{"compound": "CoPt7", "space_group": "Fm-3m", "method": "EAM (force field)", "longitudinal speed of sound in a polycrystal [km/s]": 4.382, "transverse speed of sound in a polycrystal [km/s]": 1.934, "elastic Debye temperature [K]": 266.5}
{"compound": "CrOF2", "space_group": "P4/mmm", "method": "DFT (LDA)", "remark": "not the ground state", "longitudinal speed of sound in a polycrystal [km/s]": 8.659, "transverse speed of sound in a polycrystal [km/s]": 4.826, "elastic Debye temperature [K]": 692.7}
{"compound": "VCu3", "space_group": "Pm-3m", "method": "MACE-MPA-0 (machine-learned potential)", "longitudinal speed of sound in a polycrystal [km/s]": 4.797, "transverse speed of sound in a polycrystal [km/s]": 2.339, "elastic Debye temperature [K]": 334.8}
{"compound": "Mo2CrMn", "space_group": "Fm-3m", "method": "MACE-MPA-0 (machine-learned potential)", "longitudinal speed of sound in a polycrystal [km/s]": 6.681, "transverse speed of sound in a polycrystal [km/s]": 3.478, "elastic Debye temperature [K]": 486.6}